{"compound": "B6As", "space_group": "R-3m", "method": "DFT-HSE06", "dS/dΩ of the strongest Raman line with ω > 50 cm⁻¹ (HSE06) [10⁻⁹ per cm and steradian]": 470.4, "total Raman dS/dΩ (HSE06, non-LO modes with ω > 50 cm⁻¹) [10⁻⁹ per cm and steradian]": 1358.5, "HSE06 area fraction of the strongest peak in the Raman spectrum [%]": 35, "HSE06 maximum zone-center phonon frequency without the non-analytical term correction [cm⁻¹]": 1045}
{"compound": "thortveitite (Sc₂Si₂O₇)", "method": "DFT-HSE06", "dS/dΩ of the strongest Raman line with ω > 50 cm⁻¹ (HSE06) [10⁻⁹ per cm and steradian]": 22.7, "total Raman dS/dΩ (HSE06, non-LO modes with ω > 50 cm⁻¹) [10⁻⁹ per cm and steradian]": 132.8, "HSE06 area fraction of the strongest peak in the Raman spectrum [%]": 17, "HSE06 maximum zone-center phonon frequency without the non-analytical term correction [cm⁻¹]": 1162}
{"compound": "Zr₃GeO₈", "space_group": "#121", "method": "DFT-HSE06", "dS/dΩ of the strongest Raman line with ω > 50 cm⁻¹ (HSE06) [10⁻⁹ per cm and steradian]": 102.1, "total Raman dS/dΩ (HSE06, non-LO modes with ω > 50 cm⁻¹) [10⁻⁹ per cm and steradian]": 460.1, "HSE06 area fraction of the strongest peak in the Raman spectrum [%]": 22, "HSE06 maximum zone-center phonon frequency without the non-analytical term correction [cm⁻¹]": 777}